Within DFT-PBE, monoclinic SnGeSi2C4 (Pm) is found to have a theoretical width of the largest electronic gap close to EF of 0.959 eV and a theoretical energy gap between occupied and unoccupied states of 0.959 eV.
A N_O center (3-fold site) in orthorhombic ScHO2 (Cmc21) (6.25% N doping) was studied in rev-vdW-DF2, where its total spin magnetic moment of the cell equals 0.999 μB.
A Se_Hg (q = 0) center in orthorhombic Mg3HgS2Se2 (Pmm2) (simulation box of 32 atoms) was studied in HSE06@PBE, where its theoretical width of the largest electronic gap close to EF equals 2.136 eV and its theoretical energy gap between occupied and unoccupied states equals 2.136 eV.
An isolated sheet of WVSe4 was studied in DFT-r2SCAN, where its largest local magnetic moment (spin contribution) equals 0.889 μB.
A neutral Al vacancy in MnFe2Al (R-3m) (32-atom cell, from the pure elements) was studied in SevenNet-0 (machine-learned potential), where its defect formation enthalpy ΔHf equals 2.29 eV.
Within DFT-PBEsol, trigonal TaMoN2 (P3m1) is found to have a lowest zone-centre optic mode frequency (negative when imaginary) of 92.48 cm⁻¹.
A (11-20)-cut slab of YAlO3 (~11 Å thick, indexed on the ordered crystal's axes, outermost O replaced by Se) was studied in HSE06@PBE, where its ionization potential (IP) equals 7.64 eV.
Within DFT-PBE, a (0 0 1) slab of γ-TiCu (17.8-Å-thick slab) is found to have an electron work function of 4.15 eV.
An isolated sheet of W2MoTe2S2Se2 was studied in revTPSS, where its formation enthalpy equals -0.53 eV/atom.
Experimentally, WS2 (P63/mmc) has a band gap of 1.35 eV (2H, bulk). Within DFT-HSE06, tungstenite (WS2) (P63/mmc) is found to have a theoretical width of the largest electronic gap close to EF of 1.592 eV and a theoretical energy gap between occupied and unoccupied states of 1.592 eV.
Within revTPSS, a Va_Zr (q = 0) center in a sheet of ZrNCl (simulation box of 24 atoms) (remark: doubtful: the run may have ended in a false, metastable or unconverged electronic or spin state) is found to have an ionization potential (IP) of 6.58 eV.
A (1 1 0) slab of beta1-NiZn (P4/mmm) (9.4-Å-thick slab) was studied in WC (remark: doubtful: it includes the strain energy of another functional's geometry), where its surface energy γ equals 1.91 J m-2.
Within rSCAN, hexagonal CsNiCl3 (P63/mmc) (remark: doubtful: it includes the strain energy of another functional's geometry) is found to have a formation enthalpy of -1.57 eV/atom.
cubic RbKTiCl6 (F-43m) was studied in PET-MAD-S 1.6 (machine-learned potential), where its V/N equals 27.1 Å^3/atom.
The (10-10) surface of VTaC2 (R-3m) (5.3 Å film) was studied in PET-OMat-S (machine-learned potential), where its surface energy γ equals 3.02 J m-2.
A Si_Sn (q = 0) center in tetragonal Mg2SnSiN4 (I-4) (32-atom supercell, referenced to the pure elements) was studied in SCAN (remark: doubtful: it includes the strain energy of another functional's geometry), where its defect formation enthalpy ΔHf equals -2.99 eV.
The (001) surface of CoWP (Pnma) (10.1 Å film) was studied in DFT-PBE, where its density of states within about 0.2 eV of the Fermi energy equals 0.638 states/eV per atom.
orthorhombic NiCuAl2 (Imm2) was studied in DFT-PBEsol, where its density of states within about 0.2 eV of the Fermi energy equals 0.375 states/eV per atom and its mean Fermi velocity ⟨vF⟩ equals 6.790 10⁵ m/s.
Within DFT-PBE, an Au_Zn center (site 3 of 5) in monoclinic Zn5S4Se (Cm) (substitution level 1/15) is found to have a unit-cell parameter a of 6.739 angstrom, a lattice constant b of 3.891 angstrom, a unit-cell edge length c of 16.16 angstrom, a ⟨dNN⟩ (dopant site, 4-fold coordination) of 2.509 angstrom and a volumetric strain based on volume per atom of 0.867 %.
Within DFT-PBEsol, orthorhombic Y4O4TeSe (Cmmm) is found to have a mean bond length at the Se site for 22-fold coordination of 3.594 angstrom.
Within MACE-MPA-0 (machine-learned potential), trigonal In4Al3GaP8 (P3m1) is found to have a bulk modulus K of 78 GPa.
Within optB88-vdW, Mg substituting for In in InFe3O6 (R3) (1 in 4) (remark: doubtful: it includes the strain energy of another functional's geometry) is found to have a substitution energy of -2.57 eV.
Within PET-OMat-S (machine-learned potential), a Va_Si (q = 0) center (site 9 of 11) in monoclinic Ge3Si11 (Cm) (56-atom simulation cell, Ge-rich chemical potentials) is found to have a defect formation enthalpy ΔHf of 3.12 eV.
tetragonal SnSi2CGe2 (I-4m2) was studied in DFT-r2SCAN (remark: doubtful), where its density of states within about 0.2 eV of the Fermi energy equals 0.270 states/eV per atom.
tetragonal Na2PtH4 (I4/mmm) was studied in DFT-PBEsol (remark: doubtful), where its mh* (harmonic average over directions) equals 2.168 m₀.
A P_O center in body-centered tetragonal ZnO (biaxial ε∥ = +3% on (001), doping level 1/16) was studied in r2SCAN+rVV10, where its total spin magnetic moment of the cell equals 1 μB and its largest local magnetic moment (spin contribution) equals 0.229 μB.
tetragonal Tl4In4ICl3Br4 (I4mm) was studied in DFT-PBE, where its V/N equals 33.2 Å^3/atom.
A Se_i (q = 0) center in trigonal Pt2Se3Te (P-3m1) (simulation box of 36 atoms) was studied in PBE+D3(BJ), where its density of states within about 0.4 eV of the Fermi energy equals 0.319 states/eV per atom.
A (10-11) slab of trigonal CaMg2Sb2 (P-3m1) (10.6-Å-thick slab) was studied in DFT-r2SCAN, where its theoretical smallest valence-to-conduction band gap at the same k-point equals 1.421 eV.
rhombohedral Hg2AsI (R3m) was studied in PET-MAD-S 1.6 (machine-learned potential), where its bulk modulus K equals 27 GPa.
Experiment gives HfO2 (phase not stated) an electron affinity of 2.5 eV. Within DFT-PBEsol, the (001) surface of rutile HfO2 (P42/mnm) (6.4 Å film) is found to have a CBM depth below vacuum of 2.25 eV.
A B_Si center (site 2 of 3) in monoclinic Ge2Si3 (C2/m) (5.56% B doping) was studied in DFT-PBE, where its unit-cell parameter a equals 12.98 angstrom, its lattice constant b equals 3.889 angstrom, its unit-cell edge length c equals 9.572 angstrom, its ⟨dNN⟩ (dopant site, 4-fold coordination) equals 2.099 angstrom and its volumetric strain based on volume per atom equals -3.103 %.